Q: What does r²SCAN+rVV10 give for polar orthorhombic ZrO₂ (space group 29) with cation-site Lu at 6.25% and compensating O vacancies on 1.56% of the O sublattice (biaxially strained (0%) (111) film, single Zr₃₀Lu₂O₆₃ SQS, coherent polarization reversal by exchange of the polar and nonpolar spacer layers)?
A: The V‡ per cation site is 34.08 Å³ and the calculated band gap (at the transition state) is 4.08 eV.

Task: estimate the r²SCAN+rVV10 result for Li/Al co-substituted wurtzite ZnO with cation-site fractions of 25% Li and 25% Al (σ = 0, Zn₂₄Li₁₂Al₁₂O₄₈ SQS (one configuration), homogeneous P reversal, wurtzite → h-BN-like → inverted wurtzite).
Answer: V‡ per cation site 20.90 Å³, lattice parameter ratio c/a of the transition-state structure 1.319 and calculated band gap (at the transition state) 1.43 eV

Task: estimate the r²SCAN+rVV10 result for polar orthorhombic (Pca21) ZrO2 with Ba on 6.25% of the cation sites and compensating vacancies on 3.12% of the O sites ((111) film at -2% biaxial strain, one quasi-random Zr30Ba2O62 cell, uniform polarization reversal with oxygen crossing the cation planes, through Pbcm).
Answer: V‡ per cation site 33.51 Å³ and calculated band gap (at the transition state) 3.87 eV

Q: What does r²SCAN+rVV10 give for B/Lu co-substituted wurtzite AlN with cation-site fractions of 16.7% B and 16.7% Lu (σ = 0, Al₃₂B₈Lu₈N₄₈ SQS (one configuration), homogeneous P reversal, wurtzite → h-BN-like → inverted wurtzite)?
A: The V‡ per cation site is 21.22 Å³, the lattice parameter ratio c/a of the transition-state structure is 1.378 and the calculated band gap (at the transition state) is 2.62 eV.

Q: What does r²SCAN+rVV10 give for AlN in the flat-layer P6_3/mmc-type hexagonal structure (planarity imposed), cation sites 6.25% occupied by Zr and 2.08% vacant for charge neutrality (wz (0001) in-plane lattice, ε_∥ = 0%, 1 SQS, Al₄₄Zr₃N₄₈)?
A: The unit-cell volume per cation site is 19.06 Å³, the unit-cell c/a ratio is 1.410 and the mean of the two in-plane normal stresses (positive in tension) is -28.5 GPa.

Task: estimate the r²SCAN+rVV10 result for polar orthorhombic (Pca21) Hf0.5Zr0.5O2 with Ge on 3.12% of the cation sites and Ce on 3.12% of the cation sites (stress-free, one quasi-random Hf15Zr15GeCeO64 cell, uniform polarization reversal with oxygen crossing the cation planes, through Pbcm).
Answer: V‡ per cation site 32.75 Å³ and calculated band gap (at the transition state) 2.39 eV

Task: estimate the r²SCAN+rVV10 result for the antipolar Pbca phase of ZrO₂ with Ho substituted on 12.5% of the cation sites and 3.12% of the O sites vacant for charge compensation (fully relaxed, single Zr₂₈Ho₄O₆₂ SQS).
Answer: unit-cell volume per cation site 34.45 Å³

Q: What does r²SCAN+rVV10 give for zinc blende Al0.67Sc0.33N with Zn on 4.17% of the cation sites and O on 4.17% of the anion sites (stress-free, one quasi-random Al30Sc16Zn2N46O2 cell)?
A: The unit-cell volume per cation site is 23.34 Å³.